First-principles data

OFR2 gives LaW2Al4 (space group I4/mmm) an E_form of -0.24 eV per atom.
DFT (PBEsol) gives Sc4C2SbTe (space group P-6m2) an E_form of -0.87 eV per atom.
TM predicts that ordered Hg0.8Zn0.2S (space group R3m) (remark: doubtful: it includes the strain energy of another functional's geometry) has an E_form of -0.22 eV per atom.
r2SCAN+D3(BJ) gives Ba2IBr3 (space group P-4m2) an E_form of -2.62 eV per atom.
SOGGA11 gives TiIrRuCu (space group Pmmm) an E_form of -0.34 eV per atom.
DFT-LDA predicts that In2LuAlS6 (space group R3) (remark: doubtful: it includes the strain energy of another functional's geometry) has an E_form of -1.14 eV per atom.
PET-MAD-S 1.6 (machine-learned potential) gives In4N2PAs (space group Pmm2) an E_form of -0.08 eV per atom.
DFT-LDA predicts that SrLaAg2Ga2 (space group P-3m1) (remark: doubtful: it includes the strain energy of another functional's geometry) has an E_form of -0.41 eV per atom.
DFT (PBEsol) predicts that Ti2Ru3Ni (space group R-3m) has an E_form of -0.22 eV per atom.
LAK gives Mg3Ga (space group I4/mmm) (remark: doubtful: it includes the strain energy of another functional's geometry) an E_form of -0.04 eV per atom.
PET-OMat-S (machine-learned potential) gives ZrGaSe (space group P4/nmm) an E_form of -0.95 eV per atom.
DFT-LDA gives ordered HgTe0.75S0.25 (space group P-43m) (remark: doubtful: it includes the strain energy of another functional's geometry) an E_form of -0.17 eV per atom.
LAK gives SnGe6Pb (space group R3m) (remark: doubtful: it includes the strain energy of another functional's geometry) an E_form of 0.17 eV per atom.
HSE06 hybrid DFT gives TiAgAl (space group Immm) (remark: doubtful: it includes the strain energy of another functional's geometry) an E_form of -0.13 eV per atom.
PET-OMat-S (machine-learned potential) gives Hg2SnGeAs4 (space group I-4) an E_form of 0.02 eV per atom.
PET-OMat-S (machine-learned potential) gives PdCu4 (space group I4/m) an E_form of -0.08 eV per atom.
vdW-DF3-opt2 predicts that K3ClBr2 (space group P-3m1) has an E_form of -2.05 eV per atom.
HSE06 hybrid DFT predicts that Hg4ZnSe2Te3 (space group R3m) has an E_form of -0.34 eV per atom.
SCAN predicts that ordered Hf0.75Ti0.25N (space group P4/mmm) has an E_form of -1.96 eV per atom.
r2SCAN meta-GGA predicts that Pb3Zr2TiO9 (space group P3m1) has an E_form of -2.65 eV per atom.
SCAN+rVV10 predicts that CsBeP (space group P4/nmm) has an E_form of -0.46 eV per atom.
r2SCAN meta-GGA predicts that B4Al2N3P3 (space group C222) has an E_form of -0.30 eV per atom.
DFT-LDA gives Mo2PtRh (space group Pmm2) an E_form of -0.32 eV per atom.
HSE06 hybrid DFT predicts that W5Ru3 (space group Cmmm) has an E_form of 0.08 eV per atom.